crystal  case  theory  remark  reactive adsorption energy relative to the gas-phase molecule (negative = exothermic) [eV]
F2 on hydroxyl-covered β-Ga2O3(010), terminal OH density 5.8 nm⁻², bridging OH density 5.8 nm⁻²  coverage 0.73 per nm², reacted: split into OHF (with OH from the surface, unbound) and F (on Ga), 1 F-F bond opened  RPBE-D3//r2SCAN+rVV10  not checked against measurements; other products may be lower  -2.23
HCOOH adsorbed on Si(100)-(2×1), with one F on each dimer atom  coverage 0.85 per nm², reacted: 1 of its O on 1 Si, its C on 1 Si, inserted into a surface bond, and in the surface 1 Si-Si bond opened  RPBE-D3//r2SCAN+rVV10  not checked against measurements; other products may be lower  -0.84
SiHMe3 adsorbed on bare β-Si3N4(0001)  coverage 0.67 per nm², reacted: split into SiC2H7 (on N and Si) and CH3 (on Si), 1 Si-C bond opened  RPBE-D3//r2SCAN+rVV10  not checked against measurements; the surface is metastable, as it has a lower form; other products may be lower  -3.85
GaN(0001) with OH on three of every four top Ga atoms and H2O on the fourth, with adsorbed MoF6  coverage 0.95 per nm², reacted: MoOF6 (with O from the surface, on Ga)  RPBE-D3//r2SCAN+rVV10  not checked against measurements; the slab has an unscreened polarization field; the surface is metastable, as it has a lower form; other products may be lower  -1.23
CoCp2 adsorbed on bare Ta(110)  coverage 0.81 per nm², reacted: split into CoC10H9 (on Ta) and H (on Ta), 3 Co-C and 2 C-H bonds opened and 1 Co-H bond formed  vdW-DF2  the same calculation in r2SCAN+rVV10 missed its lab check; other products may be lower  -3.09
acetic acid adsorbed on hydroxylated monoclinic ZrO2(001), with 7.5 bridging OH per nm²  coverage 0.93 per nm², reacted: split into C2H3O2 (on Zr) and H (on O), 1 O-H bond opened  ωB97M-V//r2SCAN+rVV10  not checked against measurements; other products may be lower  -1.61
SiF4(ads) on bare monoclinic-phase HfO2(001)  coverage 0.95 per nm², reacted: split into SiF3 (on Hf and O) and F (on Hf), 1 Si-F bond opened  ωB97M-V//r2SCAN+rVV10  not checked against measurements; the surface is metastable, as it has a lower form; other products may be lower  -3.26
OH on alpha-cristobalite SiO2(101) bearing 4.9 surface Cl per nm²  coverage 0.61 per nm², reacted: its O on 1 Si, Cl came loose from the slab, and in the surface 1 Si-Cl bond opened  ωB97M-V//r2SCAN+rVV10  not checked against measurements; other products may be lower  -1.21